Calculated properties

crystal	symmetry	case	method	result
Pd₃Al₂Sn₃	R3̄m, No. 166	-	PBEsol	volume 18.2 Å³/atom
ordered MnRu₂Sb₀.₂₅As₀.₇₅	Pm3̄m, No. 221	-1.5% [001] uniaxial strain	r²SCAN	density of states within about 0.4 eV of the Fermi level 0.515 states/eV per atom; spin polarisation near the Fermi level 88.26 %; largest spin moment on one atom 3.720 μB; energy relative to the unstrained cell 2.553 meV/atom; uniaxial stress, positive in tension -3.910 GPa